Calculated properties

Calculations on ScAl3N4(010) [wurtzite (11-20)] covered by BaF2(111) with r²SCAN+rVV10 yield a work of separation of 1.29 J/m², a shortest distance across of 1.80 Å and an interface dipole of -1.35 eV.
With r²SCAN+rVV10, we obtain for Re20Zn3Al7 intermetallic (space group P4/mmm) (partner: MgO(001)) a work of adhesion to MgO(001) by r2SCAN+rVV10 of 2.85 J/m² and a wetting ratio with MgO(001) by r2SCAN+rVV10 of 0.56.
With r²SCAN+rVV10, we obtain for Fm-3m NaCl(100) on P4/nmm LaCuOS(102) a work of separation of 0.661 J/m², a shortest distance across of 2.27 Å and an interface dipole of -0.375 eV.
Calculations on the SiO2(100) [P4_12_12]/CsF(100) heterojunction with r²SCAN+rVV10 with HSE06 band edges yield a valence offset (film less substrate) of -0.553 eV and a conduction offset (film less substrate) of -0.343 eV.
Calculations on the BP(001)–TiAl interface with r2SCAN meta-GGA yield an interface energy of 0.881 J/m².
Calculations on the cubic CuI(110)/GeS(001) heterojunction with r²SCAN+rVV10 with HSE06 band edges yield a valence offset (film less substrate) of -0.213 eV and a conduction offset (film less substrate) of 0.654 eV.
With r²SCAN+rVV10, we obtain for cubic ZnS(110) covered by RuO2(100) a shortest distance across of 1.97 Å and an interface dipole of 0.183 eV.
With r²SCAN+rVV10 with HSE06 band edges, we obtain for Pm-3m Ti3AlN(100) on F-43m BN(100), fit 2 (remark: this method failed a lab check: a barrier's change between two metals on one substrate) an electron barrier of 2.30 eV and a hole barrier of 3.49 eV.
With r²SCAN+rVV10, we obtain for Ge(110) covered by Ta2AlC(0001), fit 2 (remark: this method failed a lab check: work of separation) a work of separation of 3.56 J/m².
With r²SCAN+rVV10 with HSE06 band edges, we obtain for the cubic GeTe(111)/Ca2AsI(0001) heterojunction a valence offset (film less substrate) of 0.112 eV and a conduction offset (film less substrate) of -1.71 eV.
With r²SCAN+rVV10 with HSE06 band edges, we obtain for Cmm2 V2MoO8(010) on P42/nmc HfO2(101) a valence offset (film less substrate) of 0.305 eV and a conduction offset (film less substrate) of -4.05 eV.
Calculations on Fm-3m NaBr(100) on F-43m ZnSe(100), fit 2 with r²SCAN+rVV10 with HSE06 band edges yield a valence offset (film less substrate) of -2.20 eV and a conduction offset (film less substrate) of 0.798 eV.
With r²SCAN with hybrid band edges, we obtain for the Lu0.7Al0.3O0.91N0.39/4H-SiC interface (remark: a learned potential made the glass) a hole barrier of 1.07 eV.
With r²SCAN+rVV10, we obtain for YTaO4(010) covered by RuO2(100) a shortest distance across of 1.92 Å and an interface dipole of -0.181 eV.
With HSE06 + spin-orbit coupling, we obtain for Al0.8125Ga0.1875N/Al0.1875Ga0.8125N on AlN(0001) an electron barrier from the first layer into the second of -0.840 eV, a calculated first layer's gap of 5.18 eV and a calculated second layer's gap of 3.69 eV.
Calculations on R-3m NiCl2(0001) on P63/mmc WSe2(0001) with r²SCAN+rVV10 with HSE06 band edges yield a valence offset (film less substrate) of -2.92 eV and a conduction offset (film less substrate) of -0.101 eV.
Calculations on Pnma Li3PO4(101) on P63mc GaN(0001)A with r²SCAN+rVV10 yield a work of separation of 1.76 J/m², a shortest distance across of 1.88 Å and an interface dipole of -0.640 eV.
Calculations on P63/mmc Ru(10-10) on Pnma MgB4(001) with r²SCAN+rVV10 with HSE06 band edges (remark: this method failed a lab check: a barrier's change between two metals on one substrate) yield an electron barrier of 0.838 eV and a hole barrier of -0.164 eV.
With r²SCAN+rVV10 with HSE06 band edges, we obtain for the GaSe(0001) [P6_3/mmc]/Cu2HgSiS4(010) heterojunction a valence offset (film less substrate) of 0.401 eV and a conduction offset (film less substrate) of 0.555 eV.
With r²SCAN+rVV10, we obtain for ML SnO contacted by TiSe2 a unrelaxed work of separation of 0.237 J/m², a spacing of 3.53 Å, a work function of the contact of 5.52 eV and a change of vacuum level on adding the sheet of -0.356 eV.
Calculations on the LiBr(100)/monoclinic Ga2O3(100) heterojunction with r²SCAN+rVV10 with HSE06 band edges yield a valence offset (film less substrate) of 1.09 eV and a conduction offset (film less substrate) of 3.06 eV.
With r²SCAN+rVV10, we obtain for ZnP2(001) covered by Al(100) (remark: this method failed a lab check: work of separation) a work of separation of 0.917 J/m².
With r2SCAN meta-GGA, we obtain for the lanthanum rhenium nitride LaReN2 (space group P4/mmm) a magnetic moment of 0.00 μB/atom.
With r2SCAN meta-GGA, we obtain for Sr5Ge3 on SiGe(110) an interface energy of 0.463 J/m².